{"compound": "CaY2ZrO6", "space_group": "R3", "system": "interstitial H", "method": "r2SCAN with HSE06 band edges", "trap level Et − Ev (1+/1-) [eV]": 3.93, "trap depth Ec − Et (1+/1-) [eV]": 2.30}
{"compound": "In₂P₄Sr₃", "space_group": "Pnnm, no. 58", "system": "In-on-Sr antisite defect (InSr), 2a site at (0, 0, 0)", "method": "HSE06", "remark": "further charges may be stable", "trap level Et − Ev (1+/0) [eV]": 0.96, "trap depth Ec − Et (1+/0) [eV]": 0.37, "trap level Et − Ev (0/1-) [eV]": 1.13, "trap depth Ec − Et (0/1-) [eV]": 0.20}
{"compound": "Y3ScO6", "space_group": "Cmc21", "system": "Mg on Sc's site", "method": "HSE06", "trap level Et − Ev (1+/1-) [eV]": 0.81, "trap depth Ec − Et (1+/1-) [eV]": 4.58}
{"compound": "chalcopyrite AgInSe₂", "system": "H interstitial (Hᵢ)", "method": "HSE06", "trap level Et − Ev (1+/0) [eV]": 0.92, "trap depth Ec − Et (1+/0) [eV]": 0.01}
{"compound": "MgO₆Ta₂", "space_group": "Pbcn, no. 60", "system": "F-for-O substitution (FO), 8d site (0.08, 0.12, 0.59)", "method": "HSE06", "trap level Et − Ev (1+/0) [eV]": 4.70, "trap depth Ec − Et (1+/0) [eV]": 1.06, "trap level Et − Ev (0/1-) [eV]": 4.76, "trap depth Ec − Et (0/1-) [eV]": 1.00}
{"compound": "InO₃Si", "space_group": "P-31m, no. 162", "system": "In vacancy (VIn)", "method": "HSE06", "trap level Et − Ev (1-/2-) [eV]": 2.27, "trap depth Ec − Et (1-/2-) [eV]": 2.09, "trap level Et − Ev (2-/3-) [eV]": 3.33, "trap depth Ec − Et (2-/3-) [eV]": 1.02}
{"compound": "Ag2CdSnSe3S", "space_group": "Cm", "system": "F on S's site", "method": "HSE06", "trap level Et − Ev (1+/0) [eV]": 0.81, "trap depth Ec − Et (1+/0) [eV]": 0.01}
{"compound": "Ca₆HfO₈", "space_group": "Fm-3m, no. 225", "system": "Co-for-Hf substitution (CoHf)", "method": "r2SCAN with HSE06 band edges", "remark": "further charges may be stable", "trap level Et − Ev (1-/2-) [eV]": 3.73, "trap depth Ec − Et (1-/2-) [eV]": 2.12, "trap level Et − Ev (2-/3-) [eV]": 5.45, "trap depth Ec − Et (2-/3-) [eV]": 0.40}
{"compound": "monoclinic HfO₂", "system": "N-Lu pair (NO–LuHf)", "method": "HSE06", "remark": "the host may rearrange around Lu_Hf–N_O(+4); the host may rearrange around Lu_Hf–N_O(+3)", "trap level Et − Ev (4+/3+) [eV]": 0.70, "trap depth Ec − Et (4+/3+) [eV]": 4.99}
{"compound": "alpha-Sr3(PO4)2", "space_group": "R-3m", "system": "Y on Sr's site, site 3a at 0 0 0", "method": "HSE06", "trap level Et − Ev (1+/1-) [eV]": 6.16, "trap depth Ec − Et (1+/1-) [eV]": 1.27, "trap level Et − Ev (1-/3-) [eV]": 6.58, "trap depth Ec − Et (1-/3-) [eV]": 0.86}
{"compound": "Mo₃O₁₂Y₂", "space_group": "P-42₁m, no. 113", "system": "Mo-on-Y antisite defect (MoY)", "method": "HSE06", "trap level Et − Ev (3+/2+) [eV]": 1.00, "trap depth Ec − Et (3+/2+) [eV]": 4.03, "trap level Et − Ev (2+/1+) [eV]": 1.83, "trap depth Ec − Et (2+/1+) [eV]": 3.19, "trap level Et − Ev (1+/0) [eV]": 3.75, "trap depth Ec − Et (1+/0) [eV]": 1.28}
{"compound": "alpha-AlLi₅O₄", "system": "H interstitial (Hᵢ)", "method": "DD-RSH-CAM", "trap level Et − Ev (1+/1-) [eV]": 5.99, "trap depth Ec − Et (1+/1-) [eV]": 3.13}
{"compound": "low quartz (O₂Si)", "system": "F-As pair (FO–AsSi)", "method": "r²SCAN", "trap level Et − Ev (2+/0) [eV]": 0.89, "trap level Et − Ev (0/2-) [eV]": 6.07}
{"compound": "orthorhombic CaGeO₃ perovskite", "system": "Sb-for-Ge substitution (SbGe)", "method": "r2SCAN with HSE06 band edges", "trap level Et − Ev (1+/0) [eV]": 3.86, "trap depth Ec − Et (1+/0) [eV]": 0.02}
{"compound": "Ho₃PrS₆", "space_group": "P2₁/m, no. 11", "system": "Mg-for-Pr substitution (MgPr)", "method": "r2SCAN with HSE06 band edges", "remark": "4f levels left out", "trap level Et − Ev (1+/1-) [eV]": 0.47, "trap depth Ec − Et (1+/1-) [eV]": 1.32}
{"compound": "Al₂Ba₂O₅", "space_group": "Imma, no. 74", "system": "Cr-for-Al substitution (CrAl), Wyck. 4e, frac. coords [0, 0.25, 0.07]", "method": "r2SCAN with HSE06 band edges", "remark": "The perfect crystal gains by a distortion that a defect or a carrier set off in another calculation, so it is probably unstable at 0 K, and these numbers are for the undistorted form", "trap level Et − Ev (0/1-) [eV]": 2.99, "trap depth Ec − Et (0/1-) [eV]": 1.17, "trap level Et − Ev (1-/2-) [eV]": 3.42, "trap depth Ec − Et (1-/2-) [eV]": 0.74}